First-principles data

| formula | space group | theory | remark | alloy formation enthalpy from the Pmc21 parent compounds CoAgSi2 and CoAgGe2 [meV per atom] |
|---|---|---|---|---|
| ordered CoAgSi1.5Ge0.5 | Pm | PET-OMat-S (machine-learned potential) | doubtful: the cell and its end members may not have kept one structure | -4.514 |